Calculated properties

## Bi4Pt4O13 (F-43m)
r2SCAN, intrinsic part, bands filled at 300 K results
spin Hall conductivity in r2SCAN: 28 ħ/e S/cm
spin Hall conductivity in r2SCAN with the spin along its own flow: 0 ħ/e S/cm

## CsRbCdSnTe4 (I222), (301) surface
r2SCAN+rVV10 results
surface energy: 0.37 J/m2

## SnRu4Sc3 (Im-3m), (411) slab
DFT-r2SCAN results
surface energy: 2.13 J/m2

## Mg4ZnSeS4 (R3m)
DFT-HSE06 results
net magnetic moment: 0.00 μB/atom

## MoNbF8 (Cmmm)
r2SCAN+U+rVV10 results
density: 4.55 g/cm³
energy above competing phases: 121 meV/atom

## Al15In4BAs20 (P1), (100) slab
r2SCAN+rVV10 results
surface energy: 0.83 J/m2

## Ca4ThIr (I4/m)
DFT-r2SCAN results
bulk modulus: 27 GPa

## Cu2CdGeTeS3 (Cm)
DFT-r2SCAN results
lattice thermal conductivity in its best direction at 300 K by the Boltzmann equation in r2SCAN: 3.94 W/(m K)

## ScCuBaTeSe2 (Cmcm)
r2SCAN+rVV10 results
volume: 26.1 Å³/atom

## Bi2CdSe4 (R-3m)
r2SCAN+D4 results
density: 7.32 g/cm³
energy above competing phases: 11 meV/atom

## WIn2O6 (P321)
Meep, on r2SCAN with the gap of HSE06 results
wire-grid extinction ratio at 248 nm: 24.7 dB
wire-grid transmittance at 248 nm: 36 %

## BaAg3AlSi (P-6m2), (10-11) surface
DFT-PBEsol results
surface energy: 0.76 J/m2

## Sn2AlHg3F9 (C2/m), (11-2) slab
DFT-r2SCAN results
remark: perhaps lowered by a distortion
surface energy: 0.19 J/m2

## Bi3YPbSi3O13 (P6_3), temperature: 300
DFT-r2SCAN results
lattice thermal conductivity along c at 300 K by the Boltzmann equation in r2SCAN: 1.05 W/(m K)

## KTlGa2Te3 (P2/m)
DFT-r2SCAN results
electronic permittivity by r2SCAN: 8.45

## CdRb2Ge (Cmcm), (100) slab
DFT-r2SCAN results
ionization energy: 1.68 eV

## NbVO5 (Cm)
r2SCAN+rVV10 results
volume: 13.0 Å³/atom

## HgGeTe (P3m1)
r2SCAN+rVV10 results
net magnetic moment: 0.00 μB/atom

## MoAs2Te2 (R3m)
r2SCAN+rVV10 results
formation energy: -0.18 eV/atom

## TcRh (Pmma), spin-orbit: if heavy
r2SCAN with the coupling to phonons results
Sommerfeld coefficient γ in r2SCAN, with any correction for spin-orbit coupling: 3.89 mJ/(mol K²)

## cubic disodium tungstate
DFT-HSE06 results
computed least direct gap: 6.82 eV

## Fe2Mn2PS3 (Amm2)
DFT-r2SCAN results
net magnetic moment: 0.00 μB/atom

## Mo2Sc2C3 (C2/m), (001) slab
DFT-r2SCAN results
work function: 3.99 eV

## SnLaTe (P4/nmm)
r2SCAN+rVV10 results
formation energy: -1.27 eV/atom